According to r²SCAN, orthorhombic CaZn (Cmcm, no. 63) has a bulk resistivity at room temperature of 17.8 μΩ-cm.